First-principles data

With DFT-r2SCAN, we obtain for Rb3Mo2Br9 (space group R3m) a density ρ of 4.25 g cm⁻³, a signed distance to the hull of all other phases (positive above) of 10 meV per atom and a cohesive energy Ec of 3.17 eV per atom.
With DFT-r2SCAN, we obtain for Mg2CoO3 (space group Immm) a density ρ of 4.60 g cm⁻³ and a cohesive energy Ec of 5.10 eV per atom.
Calculations on KTlF4 (space group I41/amd) with DFT-r2SCAN yield a density ρ of 5.94 g cm⁻³, a signed distance to the hull of all other phases (positive above) of 64 meV per atom and a cohesive energy Ec of 3.43 eV per atom. When KTlF4 (P31) is measured, the density is 5.65 g/cm³ (measured density).
With r2SCAN+rVV10, we obtain for RbVS2 (space group C2/c) a density ρ of 3.13 g cm⁻³, a signed distance to the hull of all other phases (positive above) of 77 meV per atom and a cohesive energy Ec of 4.28 eV per atom.
Calculations on ordered Mg0.5Zn0.5Au (space group Fm-3m) with DFT-PBE yield a density ρ of 11.81 g cm⁻³, a signed distance to the hull of all other phases (positive above) of -10 meV per atom, a cohesive energy Ec of 2.60 eV per atom and an electronic DOS g(EF) of 0.26 per eV per atom.
With r2SCAN+rVV10, we obtain for PbCdO2 (space group P3121) a density ρ of 8.43 g cm⁻³, a signed distance to the hull of all other phases (positive above) of 193 meV per atom and a cohesive energy Ec of 3.63 eV per atom.
Calculations on Rb2K2ZnP2 (space group R-3m) with LAK yield a density ρ of 2.45 g cm⁻³ and a signed distance to the hull of all other phases (positive above) of 0 meV per atom.
Calculations on Li2MnSe2 (space group Fdd2) with r2SCAN+rVV10 yield a density ρ of 3.61 g cm⁻³, a signed distance to the hull of all other phases (positive above) of 37 meV per atom and a cohesive energy Ec of 3.61 eV per atom.
Calculations on FeMoCl6 (space group R3) with r2SCAN+U+rVV10 yield a density ρ of 3.41 g cm⁻³ and a signed distance to the hull of all other phases (positive above) of 53 meV per atom.
With DFT-r2SCAN, we obtain for Ac2AgAl (space group Fm-3m) a density ρ of 7.74 g cm⁻³, a signed distance to the hull of all other phases (positive above) of 60 meV per atom, a cohesive energy Ec of 3.64 eV per atom and an electronic DOS g(EF) of 0.77 per eV per atom.
With DFT-PBE, we obtain for Ge(SeO3)2 (space group P21/c) a density ρ of 4.31 g cm⁻³, a signed distance to the hull of all other phases (positive above) of 39 meV per atom and a cohesive energy Ec of 4.07 eV per atom. As measured, Ge(SeO3)2 (P21/c) has a density of 4.336 g/cm³ (α, monoclinic, single crystal, X-ray density from lattice parameters).
With DFT-PBE, we obtain for Na3CuF6 (space group P21/c) a density ρ of 3.19 g cm⁻³, a signed distance to the hull of all other phases (positive above) of -29 meV per atom and a cohesive energy Ec of 3.63 eV per atom.
Calculations on Y2HfO4Cl2 (space group I4/mmm) with r2SCAN+D4 yield a density ρ of 5.94 g cm⁻³ and a signed distance to the hull of all other phases (positive above) of 62 meV per atom.
Calculations on Zr3Pt3Sb4 (space group I-43d) with r2SCAN+rVV10 yield a density ρ of 10.72 g cm⁻³, a signed distance to the hull of all other phases (positive above) of 37 meV per atom and a cohesive energy Ec of 5.66 eV per atom.
Calculations on Pb2NiTeO6 (space group C2/m) with DFT-r2SCAN yield a density ρ of 9.12 g cm⁻³ and a cohesive energy Ec of 4.16 eV per atom.
Calculations on TlBa2LaCu2O7 (space group Pmm2) with DFT-r2SCAN yield a density ρ of 7.33 g cm⁻³, a signed distance to the hull of all other phases (positive above) of -20 meV per atom and a cohesive energy Ec of 4.95 eV per atom.
With r2SCAN+rVV10, we obtain for YBC2N2 (space group R-3m) a density ρ of 2.85 g cm⁻³, a signed distance to the hull of all other phases (positive above) of 926 meV per atom, a cohesive energy Ec of 6.17 eV per atom and an electronic DOS g(EF) of 0.08 per eV per atom.
With r2SCAN+U, we obtain for MgV3O4 (space group C2/m) a density ρ of 5.05 g cm⁻³ and a signed distance to the hull of all other phases (positive above) of 12 meV per atom.
Calculations on Li2CuTaSe4 (space group P-42m) with r2SCAN+rVV10 yield a density ρ of 4.48 g cm⁻³, a signed distance to the hull of all other phases (positive above) of 38 meV per atom and a cohesive energy Ec of 4.25 eV per atom.
Calculations on Mn2Ge3O8 (space group P63mc) with r2SCAN+U+rVV10 yield a density ρ of 5.36 g cm⁻³ and a signed distance to the hull of all other phases (positive above) of 61 meV per atom.
With DFT-r2SCAN, we obtain for YCd(CO3)2 (space group R-3) a density ρ of 3.93 g cm⁻³, a cohesive energy Ec of 5.65 eV per atom and an electronic DOS g(EF) of 0.251 per eV per atom.
With DFT-PBE, we obtain for lithium metaarsenate (LiAsO3) (space group R3c) (treated as non-magnetic) a density ρ of 4.82 g cm⁻³ and a cohesive energy Ec of 4.18 eV per atom. In experiments on LiAsO3 (C2/c), the density is 3.66 g/cm³ (single crystal, pycnometry).
With DFT-r2SCAN, we obtain for Na2BeSi5O12 (space group C2) a density ρ of 3.28 g cm⁻³, a signed distance to the hull of all other phases (positive above) of 101 meV per atom and a cohesive energy Ec of 5.97 eV per atom.
Calculations on TaV3B4 (space group Pmm2) with DFT-PBE yield a density ρ of 8.06 g cm⁻³, a signed distance to the hull of all other phases (positive above) of 29 meV per atom, a cohesive energy Ec of 6.98 eV per atom and an electronic DOS g(EF) of 0.31 per eV per atom.